Relaxed structures from a DFT study of these cases:
- C on Si's site with added F near the interface of nitrided SiO2 on the polar faces of 4H-SiC
- C on Si's site near the interface of nitrided SiO2 on the polar faces of 4H-SiC

They can include metastable forms and reference structures, such as a clean host or a free molecule. Learned potentials proposed many of the starting structures, and made any amorphous part.

A periodic cell (C84FH3N13O62Si121, charge -2, net moment 1 μB), relaxed in HSE06:
284
Lattice="11.0972 0 0 -0.4268 11.089 0 -0.4669 -0.38 26.8402" pbc="T T T"
C 7.982 0.705 0.556
C 2.015 2.071 0.73
C 3.275 7.304 0.719
C 0.193 7.956 0.706
C 10.11 2.947 0.813
C 6.323 6.529 0.773
N 4.992 1.387 0.942
C 1.197 5.071 0.883
N 8.367 8.796 0.916
N 5.395 9.577 0.888
N 10.534 10.98 0.922
N 7.078 3.618 0.98
N 4.177 4.296 0.993
N 9.235 5.835 1.023
N 2.437 10.261 0.966
Si 9.721 1.142 1.344
Si 5.014 7.868 1.322
Si 10.037 9.299 1.338
Si 7.094 10.013 1.29
Si 1.565 0.335 1.4
Si 6.67 1.91 1.371
Si 3.746 2.599 1.4
Si 0.743 3.343 1.447
Si 8.034 7.086 1.437
Si 1.978 8.564 1.371
Si 4.128 10.77 1.4
Si 8.756 4.147 1.46
Si 5.826 4.785 1.468
Si 2.928 5.526 1.46
Si -0.176 6.262 1.499
C 9.674 1.145 3.235
C 6.707 1.856 3.239
C 4.981 7.787 3.213
C 10.12 9.256 3.241
C 7.121 10.038 3.204
C 1.565 0.397 3.275
C 3.693 2.6 3.276
C 0.713 3.345 3.291
C 8.809 4.099 3.311
C 5.839 4.834 3.319
C 2.862 5.577 3.313
C -0.137 6.306 3.335
C 7.965 7.067 3.299
C 1.976 8.516 3.259
C 4.132 10.743 3.272
Si 6.269 0.149 3.901
Si 3.275 0.881 3.925
Si 0.29 1.626 3.927
Si 8.394 2.363 3.912
Si 5.418 3.079 3.916
Si 2.412 3.833 3.934
Si 10.523 4.577 3.946
Si 4.567 6.076 3.93
Si 1.573 6.801 3.94
Si 9.675 7.556 3.936
Si 6.685 8.307 3.886
Si 3.699 9.016 3.894
Si 0.715 9.768 3.924
Si 8.828 10.501 3.875
Si 7.536 5.338 3.951
C 6.276 0.131 5.792
C 3.283 0.862 5.799
C 0.292 1.628 5.811
C 8.411 2.36 5.796
C 5.454 3.031 5.76
C 2.348 3.825 5.769
C 10.507 4.602 5.798
C 7.535 5.343 5.817
C 4.569 6.104 5.784
C 1.56 6.82 5.813
C 9.67 7.572 5.811
C 6.686 8.297 5.785
C 3.703 9.014 5.79
C 0.726 9.782 5.829
C 8.829 10.499 5.77
Si 9.692 1.129 6.414
Si 6.707 1.855 6.42
Si 8.809 4.108 6.421
Si 2.839 5.568 6.441
Si -0.154 6.327 6.426
Si 7.964 7.064 6.433
Si 4.984 7.79 6.43
Si 1.999 8.531 6.447
Si 10.116 9.291 6.437
Si 7.128 10.005 6.419
Si 4.139 10.732 6.428
Si 1.596 0.435 6.476
Si 3.658 2.583 6.477
Si 0.69 3.37 6.487
Si 5.829 4.812 6.459
F 4.135 4.198 7.162
C 9.694 1.138 8.284
C 6.698 1.87 8.315
C 0.604 3.487 8.291
C 8.776 4.116 8.285
C -0.174 6.389 8.295
C 7.976 7.083 8.324
C 4.991 7.772 8.326
C 2.008 8.538 8.337
C 10.146 9.337 8.325
C 7.138 10.007 8.312
C 4.169 10.696 8.319
C 1.695 0.487 8.399
C 3.55 2.404 8.445
C 5.878 4.843 8.407
C 2.796 5.63 8.353
Si 10.091 2.9 8.835
Si 7.996 0.649 8.932
Si 1.096 5.128 8.875
Si 9.252 5.826 8.92
Si 8.435 8.805 8.941
Si 5.437 9.48 8.948
Si -0.068 -0.018 8.957
Si 4.998 1.327 8.961
Si 7.12 3.607 8.953
Si 4.058 4.289 8.981
Si 6.277 6.551 8.968
Si 3.27 7.292 8.973
Si 0.291 8.065 8.951
Si 2.463 10.242 8.977
C 2.42 1.65 9.11
C 2.126 1.973 10.568
C 10.079 2.832 10.691
C 1.161 5.116 10.742
C 8.006 0.626 10.833
C 7.144 3.585 10.848
C 9.272 5.803 10.829
C 8.431 8.78 10.84
C -0.091 -0.091 10.857
C 5.032 1.338 10.854
Si 0.787 3.283 10.95
C 4.142 4.316 10.895
C 6.284 6.548 10.865
C 3.293 7.267 10.883
C 0.29 8.024 10.865
C 5.433 9.473 10.856
C 2.452 10.197 10.886
Si 9.723 1.153 11.416
Si 6.723 1.861 11.442
Si 3.728 2.568 11.433
Si 8.879 4.055 11.409
Si 8.001 7.045 11.431
Si 7.136 9.996 11.449
Si 1.624 0.371 11.486
Si 5.866 4.812 11.471
Si 2.838 5.531 11.475
Si -0.111 6.27 11.46
Si 4.996 7.745 11.5
Si 1.999 8.479 11.493
Si 10.133 9.284 11.47
Si 4.161 10.71 11.469
C 0.803 3.261 12.727
C 9.745 1.16 13.322
C 6.708 1.87 13.318
C 8.93 4.037 13.331
C 8.017 7.048 13.302
C 7.128 9.998 13.343
C 3.71 2.582 13.355
C 5.925 4.818 13.398
C 2.837 5.485 13.423
C -0.111 6.232 13.42
C 4.984 7.708 13.428
C 1.981 8.464 13.388
C 10.128 9.299 13.389
C 4.157 10.691 13.366
C 1.617 0.393 13.483
Si 0.388 1.823 13.816
Si 2.23 3.707 13.808
Si -0.327 4.342 13.774
Si 6.275 0.149 13.941
Si 8.435 2.351 13.908
Si 7.691 5.314 13.905
Si 9.699 7.56 13.94
Si 3.7 8.964 13.934
Si 8.823 10.548 13.933
Si 3.353 0.87 13.996
Si 5.439 3.112 13.971
Si 4.565 5.944 14.043
Si 6.718 8.251 13.966
Si 1.577 6.705 14.07
Si 0.734 9.728 14.059
C 0.749 3.292 15.073
H 6.742 8.251 15.448
O 7.98 5.429 15.528
O 3.655 0.956 15.629
O 8.414 2.193 15.556
O 3.5 8.921 15.563
O 8.57 10.739 15.575
N 6.32 0.406 15.692
N 5.381 3.093 15.745
O 4.557 5.667 15.695
N 9.535 7.749 15.664
N 0.748 9.416 15.819
N 1.633 6.777 15.865
Si 7.942 0.759 16.17
H 0.706 3.287 16.16
Si 5.071 1.457 16.277
Si 2.136 8.419 16.273
Si 9.011 6.295 16.413
Si 5.02 4.483 16.715
O 10.374 5.421 16.723
Si -0.602 8.754 16.687
Si 0.619 6.247 17.177
O 6.125 5.162 17.71
O 8.236 6.748 17.734
O 0.035 7.67 17.731
O 7.94 0.876 17.756
O 3.933 3.924 17.834
O 2.581 8.415 17.811
O 9.789 9.674 17.824
O 4.915 1.51 17.901
Si 6.888 6.338 18.501
O 1.161 5.653 18.619
Si 4.002 2.575 18.736
O 5.976 7.669 18.68
O 0.279 0.65 18.819
O 2.517 1.975 18.94
Si 7.63 0.377 19.244
Si 10.016 10.463 19.204
Si 2.468 8.848 19.338
O 6.035 10.335 19.287
O 2.07 10.415 19.373
Si 1.722 0.735 19.552
Si 5.542 8.837 19.712
O 9.001 -0.265 19.765
O 7.442 5.814 19.921
Si 0.679 6.381 20.023
O 3.953 8.775 19.961
O 7.414 1.713 20.123
O 10.139 6.211 20.126
O 1.435 7.839 20.089
O 4.602 2.774 20.218
O -0.378 9.827 20.561
Si 8.8 5.509 20.743
O 8.915 3.879 20.838
O 6.219 8.471 21.124
O 1.416 0.879 21.15
Si 7.906 2.698 21.319
O 1.175 5.679 21.403
Si 5.115 2.609 21.736
Si 0.205 10.7 21.822
O 6.535 3.382 21.865
O 5.44 1.078 22.168
O 8.556 6.096 22.219
O 7.616 10.416 22.154
O 8.626 1.836 22.487
Si 6.612 9.208 22.488
O 10.52 0.082 22.757
O 3.986 3.122 22.752
O 1.254 9.943 22.795
Si 8.963 0.337 23.004
Si 1.276 5.788 23.009
O 5.328 9.817 23.244
O 7.339 8.145 23.412
Si 5.29 0.238 23.545
O 1.838 4.376 23.519
Si 7.726 6.594 23.492
O 2.313 6.933 23.466
O 6.392 5.702 23.688
O -0.107 6.109 23.762
O 3.729 0.221 23.868
Si 3.18 3.666 24.035
Si 2.029 10.379 24.16
O 8.614 0.013 24.562
O 4.567 7.322 24.651
O 6.148 0.86 24.783
O 4.19 4.69 24.769
Si 5.28 5.876 24.841
O 8.636 6.548 24.801
Si 2.977 7.537 24.803
O 2.555 9.071 24.916
O 1.504 0.159 25.117
O 2.633 2.546 25.06
Si 10.114 6.053 25.128
O -0.057 2.181 25.226
O 8.274 2.355 25.347
Si 7.606 0.859 25.536
O 9.952 4.473 25.476
Si 1.416 1.67 25.706
Si 9.723 2.914 25.85
O 2.543 6.739 26.145
O -0.312 7.153 26.145
O 6.083 5.904 26.225
H 0.773 4.702 26.634

A periodic cell (C84FH3N13O62Si121, charge -2, net moment 1 μB), relaxed in HSE06:
284
Lattice="11.0972 0 0 -0.4268 11.089 0 -0.4669 -0.38 26.8402" pbc="T T T"
C 7.965 0.719 0.559
C 2.01 2.083 0.734
C 3.271 7.316 0.712
C 0.188 7.968 0.707
C 10.106 2.96 0.819
C 6.317 6.537 0.781
N 4.985 1.397 0.946
C 1.191 5.084 0.881
N 8.359 8.806 0.918
N 5.39 9.581 0.886
N 10.525 10.992 0.918
N 7.071 3.627 0.992
N 4.172 4.306 0.994
N 9.229 5.846 1.027
N 2.431 10.271 0.96
Si 9.706 1.152 1.336
Si 5.008 7.875 1.324
Si 10.031 9.312 1.337
Si 7.085 10.023 1.291
Si 1.557 0.345 1.398
Si 6.655 1.924 1.388
Si 3.74 2.611 1.405
Si 2.924 5.543 1.448
Si 8.029 7.096 1.44
Si 1.973 8.576 1.369
Si 4.122 10.776 1.395
Si 0.742 3.359 1.457
Si 8.751 4.158 1.466
Si 5.817 4.792 1.476
Si -0.181 6.274 1.501
C 9.648 1.155 3.212
C 4.976 7.793 3.223
C 10.114 9.268 3.239
C 7.11 10.049 3.204
C 1.557 0.408 3.269
C 6.68 1.878 3.27
C 3.684 2.613 3.281
C 0.718 3.364 3.306
C 8.802 4.111 3.317
C 5.827 4.841 3.332
C 2.861 5.601 3.295
C -0.142 6.319 3.337
C 7.959 7.077 3.303
C 1.971 8.529 3.257
C 4.128 10.748 3.261
Si 6.258 0.158 3.905
Si 3.273 0.884 3.919
Si 0.261 1.631 3.905
Si 8.38 2.374 3.916
Si 2.428 3.869 3.936
Si 4.557 6.082 3.932
Si 1.57 6.815 3.935
Si 9.671 7.569 3.936
Si 6.68 8.318 3.887
Si 3.693 9.026 3.892
Si 0.71 9.781 3.929
Si 8.819 10.513 3.871
Si 5.385 3.101 3.955
Si 10.518 4.591 3.954
Si 7.527 5.347 3.953
C 0.203 1.621 5.742
C 6.274 0.144 5.797
C 3.32 0.845 5.775
C 8.371 2.374 5.798
C 5.376 3.091 5.845
C 2.433 3.932 5.77
C 10.498 4.62 5.803
C 7.513 5.347 5.822
C 4.563 6.085 5.808
C 1.565 6.831 5.814
C 9.665 7.583 5.811
C 6.678 8.301 5.785
C 3.705 9.007 5.789
C 0.728 9.793 5.828
C 8.815 10.498 5.767
Si 9.661 1.134 6.399
Si 6.676 1.873 6.438
Si 8.799 4.113 6.42
Si 5.806 4.821 6.445
Si 2.852 5.594 6.424
Si -0.157 6.34 6.424
Si 7.961 7.069 6.431
Si 4.984 7.789 6.431
Si 1.995 8.545 6.445
Si 10.12 9.306 6.434
Si 7.125 10.01 6.419
Si 4.146 10.726 6.425
Si 1.594 0.479 6.489
Si 3.62 2.584 6.502
Si 0.699 3.375 6.494
F 1.895 2.198 7.126
C 9.708 1.139 8.279
C 6.719 1.845 8.323
C 0.472 3.6 8.328
C 8.719 4.122 8.28
C 5.767 4.788 8.332
C 2.847 5.548 8.302
C -0.169 6.421 8.288
C 7.966 7.062 8.321
C 4.995 7.761 8.322
C 2.026 8.5 8.339
C 10.151 9.345 8.327
C 7.147 9.996 8.312
C 4.188 10.682 8.326
C 1.747 0.41 8.465
C 3.688 2.44 8.47
Si 10.034 2.913 8.85
Si 8.021 0.633 8.933
Si 7.078 3.59 8.933
Si 1.089 5.158 8.874
Si 9.26 5.815 8.912
Si 6.255 6.52 8.943
Si 0.295 8.079 8.95
Si 8.44 8.793 8.939
Si -0.044 -0.016 8.969
Si 5.044 1.301 8.986
Si 4.058 4.254 8.982
Si 3.288 7.248 8.957
Si 5.452 9.468 8.95
Si 2.498 10.19 9.005
C 2.52 1.61 9.157
C 2.168 1.956 10.583
C 10.071 2.82 10.698
C 1.18 5.126 10.735
C 8.019 0.612 10.836
C 7.136 3.579 10.832
C 9.284 5.792 10.821
C 6.291 6.522 10.843
C 8.441 8.768 10.838
C -0.081 -0.096 10.869
C 5.055 1.313 10.875
Si 0.797 3.276 10.894
C 4.149 4.305 10.884
C 3.304 7.244 10.869
C 0.3 8.023 10.865
C 5.449 9.453 10.858
C 2.479 10.17 10.909
Si 9.731 1.144 11.424
Si 6.74 1.849 11.447
Si 3.754 2.552 11.446
Si 8.879 4.047 11.402
Si 8.01 7.031 11.418
Si 1.643 0.352 11.489
Si 5.871 4.799 11.472
Si 2.847 5.521 11.477
Si -0.101 6.267 11.454
Si 5.006 7.726 11.489
Si 2.012 8.459 11.496
Si 10.143 9.279 11.472
Si 7.149 9.984 11.451
Si 4.182 10.688 11.487
C 0.816 3.251 12.69
C 9.756 1.152 13.326
C 6.725 1.863 13.323
C 8.935 4.029 13.323
C 8.024 7.036 13.292
C 7.141 9.988 13.347
C 3.726 2.574 13.36
C 5.933 4.807 13.394
C 2.847 5.474 13.418
C -0.102 6.223 13.413
C 4.995 7.693 13.418
C 1.993 8.446 13.391
C 10.138 9.289 13.391
C 4.173 10.677 13.38
C 1.631 0.382 13.484
Si -0.316 4.331 13.748
Si 0.401 1.816 13.796
Si 2.237 3.696 13.788
Si 6.29 0.14 13.948
Si 8.45 2.344 13.912
Si 7.7 5.305 13.9
Si 9.707 7.55 13.935
Si 3.711 8.948 13.936
Si 8.835 10.539 13.938
Si 3.366 0.86 14.001
Si 5.453 3.102 13.976
Si 4.573 5.933 14.039
Si 6.728 8.239 13.96
Si 1.585 6.69 14.071
Si 0.745 9.715 14.058
C 0.759 3.284 15.046
H 6.746 8.231 15.442
O 7.984 5.42 15.523
O 3.667 0.951 15.633
O 8.43 2.19 15.56
O 3.512 8.897 15.565
O 8.58 10.733 15.58
N 6.334 0.403 15.698
N 5.396 3.089 15.749
O 4.566 5.66 15.69
N 9.541 7.737 15.66
N 0.757 9.401 15.816
N 1.639 6.76 15.866
H 0.717 3.28 16.132
Si 7.957 0.757 16.175
Si 5.083 1.453 16.282
Si 2.143 8.402 16.272
Si 9.016 6.284 16.411
Si 5.025 4.478 16.715
O 10.377 5.407 16.721
Si -0.597 8.743 16.684
Si 0.621 6.233 17.177
O 6.125 5.162 17.713
O 8.24 6.74 17.73
O 0.039 7.657 17.728
O 7.951 0.878 17.76
O 3.933 3.919 17.827
O 2.583 8.409 17.811
O 9.795 9.662 17.824
O 4.922 1.509 17.905
Si 6.891 6.339 18.5
O 1.161 5.645 18.622
Si 4.003 2.574 18.734
O 5.985 7.673 18.678
O 0.281 0.641 18.814
O 2.519 1.97 18.938
Si 7.636 0.377 19.246
Si 10.018 10.455 19.203
Si 2.47 8.845 19.338
O 6.037 10.339 19.287
O 2.072 10.411 19.375
Si 1.722 0.731 19.55
Si 5.546 8.839 19.711
O 9.003 -0.274 19.765
O 7.443 5.816 19.922
Si 0.68 6.379 20.024
O 3.956 8.772 19.957
O 7.423 1.714 20.126
O 10.139 6.214 20.127
O 1.437 7.836 20.087
O 4.599 2.784 20.215
O -0.376 9.823 20.562
Si 8.8 5.514 20.747
O 8.916 3.885 20.844
O 1.411 0.879 21.147
O 6.22 8.476 21.124
Si 7.907 2.703 21.322
O 1.173 5.681 21.405
Si 5.112 2.617 21.734
Si 0.2 10.702 21.823
O 6.533 3.387 21.863
O 5.436 1.084 22.16
O 8.554 6.107 22.219
O 7.609 10.425 22.159
O 8.625 1.844 22.492
Si 6.606 9.216 22.489
O 10.513 0.083 22.757
O 3.984 3.13 22.752
O 1.249 9.949 22.799
Si 8.957 0.344 23.009
Si 1.277 5.797 23.011
O 5.32 9.826 23.241
O 7.331 8.153 23.415
Si 5.284 0.248 23.54
O 1.838 4.386 23.522
Si 7.724 6.603 23.494
O 2.313 6.945 23.461
O 6.395 5.705 23.695
O -0.107 6.119 23.763
O 3.722 0.236 23.86
Si 3.179 3.673 24.037
Si 2.026 10.391 24.16
O 8.605 0.024 24.568
O 4.57 7.327 24.646
O 6.14 0.874 24.776
O 4.19 4.695 24.77
Si 5.279 5.882 24.844
O 8.636 6.562 24.801
Si 2.98 7.549 24.797
O 2.563 9.085 24.912
O 1.502 0.17 25.119
O 2.63 2.555 25.061
Si 10.113 6.064 25.129
O -0.062 2.191 25.23
O 8.268 2.368 25.354
Si 7.593 0.873 25.538
O 9.947 4.484 25.475
Si 1.412 1.681 25.709
Si 9.719 2.926 25.855
O 2.543 6.754 26.138
O -0.314 7.164 26.145
O 6.075 5.909 26.232
H 0.763 4.709 26.632
